Q: What does r2SCAN+rVV10 give for (SnO<sub>2</sub>)<sub>0.7</sub>(SiO<sub>2</sub>)<sub>0.16</sub>(ZnO)<sub>0.14</sub> glass (remark: a learned potential made the glass)?
A: The mass per unit volume is 5.799 g/cm^3, the Young's modulus (Y) is 114.042 GPa, the average cation coordination number is 5.368, the average bond length is 2.005 Å and the ΔE<sub>form</sub> is -1.909 eV atom⁻¹.

Q: What does r2SCAN+rVV10 give for Ge<sub>15</sub>Te<sub>18</sub>Se<sub>67</sub> glass (at.%) (remark: a learned potential made the glass)?
A: The volumetric mass density is 4.49 g/cm^3.

Q: What does r2SCAN+rVV10 give for In<sub>8</sub>Ga<sub>5</sub>Te<sub>87</sub> glass (at.%) (remark: a learned potential made the glass)?
A: The volumetric mass density is 5.73 g/cm^3.

Q: What does r2SCAN+rVV10 give for Si<sub>23</sub>Te<sub>77</sub> glass (at.%) (remark: a learned potential made the glass)?
A: The volumetric mass density is 4.78 g/cm^3.

Task: estimate the DFT (r2SCAN) result for amorphous Ni85N15 (remark: a learned potential made the glass).
Answer: mass per unit volume 8.273 g/cm^3 and ΔE<sub>form</sub> 0.161 eV atom⁻¹

Q: What does r2SCAN+rVV10 give for amorphous B39Si37Ge24 oxide (remark: a learned potential made the glass)?
A: The mass per unit volume is 2.542 g/cm^3, the Young's modulus (Y) is 43.066 GPa, the average cation coordination number is 3.609, the average bond length is 1.573 Å and the ΔE<sub>form</sub> is -2.490 eV atom⁻¹.

Task: estimate the r2SCAN+rVV10 result for amorphous Sb6Te69S25 (remark: a learned potential made the glass).
Answer: mass per unit volume 5.155 g/cm^3, Young's modulus (Y) 18.202 GPa, ⟨CN⟩ 2.253, average bond length 2.692 Å and ΔE<sub>form</sub> 0.090 eV atom⁻¹

Q: What does r2SCAN+rVV10 give for Si<sub>0.6</sub>La<sub>0.19</sub>Al<sub>0.11</sub>B<sub>0.1</sub>O<sub>0.669</sub>N<sub>0.754</sub> glass (remark: a learned potential made the glass)?
A: The mass per unit volume is 3.713 g/cm^3, the Young's modulus (Y) is 125.365 GPa, the average cation coordination number is 4.496, the average bond length is 1.968 Å and the ΔE<sub>form</sub> is -2.085 eV atom⁻¹.